Calculated properties

We ran transition-state theory with Eckart tunneling on ωB97M-V//ωB97X-D3(BJ) on the metathesis reaction TaH<sub>2</sub>I<sub>3</sub> + SiH<sub>4</sub> → TaH<sub>3</sub>I<sub>2</sub> + SiH<sub>3</sub>I in the gas phase (remark: not checked against measurements) and found that its log10 k<sub>HPL</sub> at 100 °C (k in cm³/molecule/s) is -25.3, its log10 k<sub>HPL</sub> at 200 °C (k in cm³/molecule/s) is -22.8, its log10 k<sub>HPL</sub> at 300 °C (k in cm³/molecule/s) is -21.2 and its log10 k<sub>HPL</sub> at 400 °C (k in cm³/molecule/s) is -20.0.
We ran transition-state theory with Eckart tunneling on r²SCAN-D4//ωB97X-D3(BJ) on the gas-phase ligand exchange between Hf(N(CH<sub>3</sub>)<sub>2</sub>)4 and Si<sub>2</sub>H<sub>6</sub> yielding Hf(N(CH<sub>3</sub>)<sub>2</sub>)3(SiH<sub>3</sub>) and SiH<sub>3</sub>N(CH<sub>3</sub>)<sub>2</sub> (remark: not checked against measurements) and found that its log10 k<sub>HPL</sub> at 100 °C (k in cm³/molecule/s) is -24.6, its log10 k<sub>HPL</sub> at 200 °C (k in cm³/molecule/s) is -22.8, its log10 k<sub>HPL</sub> at 300 °C (k in cm³/molecule/s) is -21.6 and its log10 k<sub>HPL</sub> at 400 °C (k in cm³/molecule/s) is -20.8.
When the gas-phase insertion SiH2I2 + SiHCl → SiH2ISiHClI is calculated with transition-state theory with Eckart tunneling on ωB97M-V//ωB97X-D3(BJ) (remark: this method missed its lab check on rates; overstated, as the saddle lies below the reactants; may be far slower at low pressure), the log10 k<sub>HPL</sub> at 100 °C (k in cm³/molecule/s) is -14.0, the log10 k<sub>HPL</sub> at 200 °C (k in cm³/molecule/s) is -14.1, the log10 k<sub>HPL</sub> at 300 °C (k in cm³/molecule/s) is -14.1 and the log10 k<sub>HPL</sub> at 400 °C (k in cm³/molecule/s) is -14.1.
When the gas-phase protonolysis MoOF₄ + (CH₃)₂NNH₂ → MoO(CH₃N(CH₃)NH)F₃ + HF is calculated with transition-state theory with Eckart tunneling on PBE0-D3(BJ)//ωB97X-D3(BJ) (remark: the same calculation in ωB97M-V missed its lab check on rates; overstated, as the saddle lies below the reactants), the log10 k<sub>HPL</sub> at 100 °C (k in cm³/molecule/s) is -12.1, the log10 k<sub>HPL</sub> at 200 °C (k in cm³/molecule/s) is -12.8, the log10 k<sub>HPL</sub> at 300 °C (k in cm³/molecule/s) is -13.3 and the log10 k<sub>HPL</sub> at 400 °C (k in cm³/molecule/s) is -13.5.
When the gas-phase protolysis NbCp(CO)4 + N2H4 → Nb(NH2NH)(CO)4 + CpH is calculated with transition-state theory with Eckart tunneling on r²SCAN-D4//ωB97X-D3(BJ) (remark: the same calculation in ωB97M-V missed its lab check on rates), the log10 k<sub>HPL</sub> at 100 °C (k in cm³/molecule/s) is -29.3, the log10 k<sub>HPL</sub> at 200 °C (k in cm³/molecule/s) is -26.3, the log10 k<sub>HPL</sub> at 300 °C (k in cm³/molecule/s) is -24.3 and the log10 k<sub>HPL</sub> at 400 °C (k in cm³/molecule/s) is -22.9.
We ran transition-state theory with Eckart tunneling on PW6B95-D3(BJ)//ωB97X-D3(BJ) on the gas-phase ligand exchange Cu(iPr-amd) + SiH(CH3)3 → CuH + Si(CH3)3(N(C(CH3)(NCH(CH3)2))(CH(CH3)2)) (iPr-amd: N,N'-diisopropylacetamidinate) (remark: not checked against measurements) and found that its log10 k<sub>HPL</sub> at 100 °C (k in cm³/molecule/s) is -17.7, its log10 k<sub>HPL</sub> at 200 °C (k in cm³/molecule/s) is -17.4, its log10 k<sub>HPL</sub> at 300 °C (k in cm³/molecule/s) is -17.2 and its log10 k<sub>HPL</sub> at 400 °C (k in cm³/molecule/s) is -17.0.
We ran transition-state theory with Eckart tunneling on PW6B95-D3(BJ)//ωB97X-D3(BJ) on the reaction of CoCl<sub>2</sub> with HCOOH to form Co(HCOO)Cl and HCl in the gas phase (remark: the same calculation in ωB97M-V missed its lab check on rates; overstated, as the saddle lies below the reactants) and found that its log10 k<sub>HPL</sub> at 100 °C (k in cm³/molecule/s) is -10.8, its log10 k<sub>HPL</sub> at 200 °C (k in cm³/molecule/s) is -11.2, its log10 k<sub>HPL</sub> at 300 °C (k in cm³/molecule/s) is -11.5 and its log10 k<sub>HPL</sub> at 400 °C (k in cm³/molecule/s) is -11.7.
We ran transition-state theory with Eckart tunneling on ωB97M-V//ωB97X-D3(BJ) on the gas-phase protolysis B(CH3)3 + N2H4 → B(CH3)2(NHNH2) + CH4 (remark: this method missed its lab check on rates) and found that its log10 k<sub>HPL</sub> at 100 °C (k in cm³/molecule/s) is -26.5, its log10 k<sub>HPL</sub> at 200 °C (k in cm³/molecule/s) is -24.1, its log10 k<sub>HPL</sub> at 300 °C (k in cm³/molecule/s) is -22.4 and its log10 k<sub>HPL</sub> at 400 °C (k in cm³/molecule/s) is -21.1.
When the gas-phase ligand exchange Rh(C2H4)2(acac) + SiH3N(CH3)2 → Rh(N(CH3)2)(C2H4)2 + SiH3OC(CH3)(CHC(CH3)(O)) (acac: acetylacetonate) is calculated with transition-state theory with Eckart tunneling on ωB97M-V//ωB97X-D3(BJ) (remark: not checked against measurements; in ωB97M-V at 300 °C it's limited by the products' separation, so only an upper bound), the log10 k<sub>HPL</sub> at 100 °C (k in cm³/molecule/s) is -30.9, the log10 k<sub>HPL</sub> at 200 °C (k in cm³/molecule/s) is -26.1, the log10 k<sub>HPL</sub> at 300 °C (k in cm³/molecule/s) is -23.1 and the log10 k<sub>HPL</sub> at 400 °C (k in cm³/molecule/s) is -21.5.
When the exchange reaction Sn(CH₃)₄(g) + AlCl₃(g) → Sn(CH₃)₃Cl(g) + Al(CH₃)Cl₂(g) is calculated with transition-state theory with Eckart tunneling on PW6B95-D3(BJ)//ωB97X-D3(BJ) (remark: not checked against measurements; overstated, as the saddle lies below the reactants), the log10 k<sub>HPL</sub> at 100 °C (k in cm³/molecule/s) is -14.0, the log10 k<sub>HPL</sub> at 200 °C (k in cm³/molecule/s) is -14.2, the log10 k<sub>HPL</sub> at 300 °C (k in cm³/molecule/s) is -14.2 and the log10 k<sub>HPL</sub> at 400 °C (k in cm³/molecule/s) is -14.2.
We ran transition-state theory with Eckart tunneling on ωB97M-V//ωB97X-D3(BJ) on the gas-phase reaction Ru(C2H5)Cp(CO)2 + cyclo[OSiH2OSiH2OSiH2OSiH2] → Ru(OSiH2OSiH2OSiH2OSiH2CH2CH3)Cp(CO)2 (second reactant: a molecular model of a siloxane ring of four Si; surface modeled: silica) (remark: not checked against measurements) and found that its log10 k<sub>HPL</sub> at 100 °C (k in cm³/molecule/s) is -48.2, its log10 k<sub>HPL</sub> at 200 °C (k in cm³/molecule/s) is -41.6 and its log10 k<sub>HPL</sub> at 300 °C (k in cm³/molecule/s) is -37.3.
We ran transition-state theory with Eckart tunneling on PBE0-D3(BJ)//ωB97X-D3(BJ) on the gas-phase abstraction Ru(CH3)Cp(CO)2 + NH2 → Ru(CH2)Cp(CO)2 + NH3 (remark: not checked against measurements) and found that its log10 k<sub>HPL</sub> at 100 °C (k in cm³/molecule/s) is -13.7, its log10 k<sub>HPL</sub> at 200 °C (k in cm³/molecule/s) is -13.6, its log10 k<sub>HPL</sub> at 300 °C (k in cm³/molecule/s) is -13.5 and its log10 k<sub>HPL</sub> at 400 °C (k in cm³/molecule/s) is -13.4.
We ran transition-state theory with Eckart tunneling on r²SCAN-D4//ωB97X-D3(BJ) on the gas-phase silylation Nb(N(CH3)2)5 + Si2H6 → Nb(N(CH3)2)4(SiH3) + SiH3N(CH3)2 (remark: not checked against measurements) and found that its log10 k<sub>HPL</sub> at 100 °C (k in cm³/molecule/s) is -33.4, its log10 k<sub>HPL</sub> at 200 °C (k in cm³/molecule/s) is -29.9, its log10 k<sub>HPL</sub> at 300 °C (k in cm³/molecule/s) is -27.6 and its log10 k<sub>HPL</sub> at 400 °C (k in cm³/molecule/s) is -26.0.
When the gas-phase reaction Rh(hfac)(CO)<sub>2</sub> + HCOOH → Rh(HCOO)(CO)<sub>2</sub> + Hhfac (Hhfac: hexafluoroacetylacetone (enol), hfac: hexafluoroacetylacetonate) is calculated with transition-state theory with Eckart tunneling on r²SCAN-D4//ωB97X-D3(BJ) (remark: the same calculation in ωB97M-V missed its lab check on rates; part of the path wasn't followed, so the barrier may be higher), the log10 k<sub>HPL</sub> at 100 °C (k in cm³/molecule/s) is -16.1, the log10 k<sub>HPL</sub> at 200 °C (k in cm³/molecule/s) is -15.4, the log10 k<sub>HPL</sub> at 300 °C (k in cm³/molecule/s) is -15.1 and the log10 k<sub>HPL</sub> at 400 °C (k in cm³/molecule/s) is -14.9.
We ran transition-state theory with Eckart tunneling on PW6B95-D3(BJ)//ωB97X-D3(BJ) on SiH(CH<sub>3</sub>)<sub>3</sub> + SiH<sub>3</sub>N(CH<sub>3</sub>)<sub>2</sub> → SiH(CH<sub>3</sub>)<sub>2</sub>(N(CH<sub>3</sub>)<sub>2</sub>) + SiH<sub>3</sub>CH<sub>3</sub> (ligand exchange, gas phase) (remark: not checked against measurements) and found that its log10 k<sub>HPL</sub> at 100 °C (k in cm³/molecule/s) is -42.7, its log10 k<sub>HPL</sub> at 200 °C (k in cm³/molecule/s) is -37.2, its log10 k<sub>HPL</sub> at 300 °C (k in cm³/molecule/s) is -33.5 and its log10 k<sub>HPL</sub> at 400 °C (k in cm³/molecule/s) is -30.9.
We ran transition-state theory with Eckart tunneling on PW6B95-D3(BJ)//ωB97X-D3(BJ) on the reaction of VOCl<sub>3</sub> with CH<sub>3</sub>OH to form VO(CH<sub>3</sub>O)Cl<sub>2</sub> and HCl in the gas phase (remark: the same calculation in ωB97M-V missed its lab check on rates) and found that its log10 k<sub>HPL</sub> at 100 °C (k in cm³/molecule/s) is -19.8, its log10 k<sub>HPL</sub> at 200 °C (k in cm³/molecule/s) is -18.6, its log10 k<sub>HPL</sub> at 300 °C (k in cm³/molecule/s) is -17.8 and its log10 k<sub>HPL</sub> at 400 °C (k in cm³/molecule/s) is -17.2.
We ran transition-state theory with Eckart tunneling on PW6B95-D3(BJ)//ωB97X-D3(BJ) on the oxygen-transfer redox reaction Pt(CH<sub>3</sub>)<sub>2</sub>(CO)(g) + N<sub>2</sub>O(g) → PtO(CH<sub>3</sub>)<sub>2</sub>(CO)(g) + N<sub>2</sub>(g) (remark: the same calculation in ωB97M-V missed its lab check on rates; a lower saddle may exist; a far lower saddle may exist) and found that its log10 k<sub>HPL</sub> at 100 °C (k in cm³/molecule/s) is -33.7, its log10 k<sub>HPL</sub> at 200 °C (k in cm³/molecule/s) is -29.3, its log10 k<sub>HPL</sub> at 300 °C (k in cm³/molecule/s) is -26.4 and its log10 k<sub>HPL</sub> at 400 °C (k in cm³/molecule/s) is -24.3.
We ran transition-state theory with Eckart tunneling on PBE0-D3(BJ)//ωB97X-D3(BJ) on the gas-phase reaction between Ti(CH<sub>3</sub>)Cl<sub>3</sub> and atomic O yielding Ti(CH<sub>2</sub>)Cl<sub>3</sub> and OH by abstraction (remark: not checked against measurements; a lower saddle may exist) and found that its log10 k<sub>HPL</sub> at 100 °C (k in cm³/molecule/s) is -12.4, its log10 k<sub>HPL</sub> at 200 °C (k in cm³/molecule/s) is -12.3, its log10 k<sub>HPL</sub> at 300 °C (k in cm³/molecule/s) is -12.1 and its log10 k<sub>HPL</sub> at 400 °C (k in cm³/molecule/s) is -12.0.
When the oxygen-transfer redox reaction Pt(CH<sub>2</sub>CHCH<sub>2</sub>)<sub>2</sub>(g) + N<sub>2</sub>O(g) → PtO(CH<sub>2</sub>CHCH<sub>2</sub>)<sub>2</sub>(g) + N<sub>2</sub>(g) is calculated with transition-state theory with Eckart tunneling on PW6B95-D3(BJ)//ωB97X-D3(BJ) (remark: the same calculation in ωB97M-V missed its lab check on rates; a far lower saddle may exist), the log10 k<sub>HPL</sub> at 100 °C (k in cm³/molecule/s) is -40.2, the log10 k<sub>HPL</sub> at 200 °C (k in cm³/molecule/s) is -34.3, the log10 k<sub>HPL</sub> at 300 °C (k in cm³/molecule/s) is -30.4 and the log10 k<sub>HPL</sub> at 400 °C (k in cm³/molecule/s) is -27.6.
When the gas-phase oxidative addition MoBr4 + CH3CH2I → Mo(C2H5)Br4I is calculated with transition-state theory with Eckart tunneling on r²SCAN-D4//ωB97X-D3(BJ) (ωB97X-V for some structures) (remark: the same calculation in ωB97M-V missed its lab check on rates; spin-contaminated; needs a change of spin, so may be far slower; may be far slower at low pressure; a path in another spin may be far faster; backside and radical paths weren't searched), the decadic logarithm of the infinite-pressure rate coefficient in cm³ s⁻¹ molecule⁻¹ for the singlet route at 100 °C is -32.3, the decadic logarithm of the infinite-pressure rate coefficient in cm³ s⁻¹ molecule⁻¹ for the singlet route at 200 °C is -28.6, the decadic logarithm of the infinite-pressure rate coefficient in cm³ s⁻¹ molecule⁻¹ for the singlet route at 300 °C is -26.2 and the decadic logarithm of the infinite-pressure rate coefficient in cm³ s⁻¹ molecule⁻¹ for the singlet route at 400 °C is -24.5.
When the insertion reaction VOCl<sub>3</sub> + SiCl<sub>2</sub> → VO(SiCl<sub>3</sub>)Cl<sub>2</sub> in the gas phase is calculated with transition-state theory with Eckart tunneling on PBE0-D3(BJ)//ωB97X-D3(BJ) (remark: the same calculation in ωB97M-V missed its lab check on rates; part of the path wasn't followed, so the barrier may be higher; overstated, as the saddle lies below the reactants; may be far slower at low pressure), the log10 k<sub>HPL</sub> at 100 °C (k in cm³/molecule/s) is -13.7, the log10 k<sub>HPL</sub> at 200 °C (k in cm³/molecule/s) is -13.9, the log10 k<sub>HPL</sub> at 300 °C (k in cm³/molecule/s) is -14.0 and the log10 k<sub>HPL</sub> at 400 °C (k in cm³/molecule/s) is -14.1.
We ran transition-state theory with Eckart tunneling on PBE0-D3(BJ)//ωB97X-D3(BJ) on the oxidative addition reaction RhCl(PF₃) + CH₃OH → RhH(CH₃O)Cl(PF₃) in the gas phase (remark: the same calculation in ωB97M-V missed its lab check on rates; needs a change of spin, so may be far slower; another path, which needs no crossing of spins, may set the rate; may be far slower at low pressure) and found that its decadic logarithm of the infinite-pressure rate coefficient in cm³ s⁻¹ molecule⁻¹ for the singlet route at 100 °C is -17.2, its decadic logarithm of the infinite-pressure rate coefficient in cm³ s⁻¹ molecule⁻¹ for the singlet route at 200 °C is -16.8, its decadic logarithm of the infinite-pressure rate coefficient in cm³ s⁻¹ molecule⁻¹ for the singlet route at 300 °C is -16.4 and its decadic logarithm of the infinite-pressure rate coefficient in cm³ s⁻¹ molecule⁻¹ for the singlet route at 400 °C is -16.1.
We ran transition-state theory with Eckart tunneling on PW6B95-D3(BJ)//ωB97X-D3(BJ) on the protolytic ligand exchange Mo(N(CH<sub>3</sub>)<sub>2</sub>)4 + N<sub>2</sub>H<sub>4</sub> → Mo(N(CH<sub>3</sub>)<sub>2</sub>)3(NH<sub>2</sub>NH) + HN(CH<sub>3</sub>)<sub>2</sub> in the gas phase (remark: the same calculation in ωB97M-V missed its lab check on rates) and found that its log10 k<sub>HPL</sub> at 100 °C (k in cm³/molecule/s) is -21.6, its log10 k<sub>HPL</sub> at 200 °C (k in cm³/molecule/s) is -20.2, its log10 k<sub>HPL</sub> at 300 °C (k in cm³/molecule/s) is -19.2 and its log10 k<sub>HPL</sub> at 400 °C (k in cm³/molecule/s) is -18.4.
When the metathesis reaction SiHF<sub>3</sub> + BH<sub>3</sub> → SiH<sub>2</sub>F<sub>2</sub> + BH<sub>2</sub>F in the gas phase is calculated with transition-state theory with Eckart tunneling on ωB97M-V//ωB97X-D3(BJ) (remark: not checked against measurements), the log10 k<sub>HPL</sub> at 100 °C (k in cm³/molecule/s) is -21.6, the log10 k<sub>HPL</sub> at 200 °C (k in cm³/molecule/s) is -19.8, the log10 k<sub>HPL</sub> at 300 °C (k in cm³/molecule/s) is -18.6 and the log10 k<sub>HPL</sub> at 400 °C (k in cm³/molecule/s) is -17.8.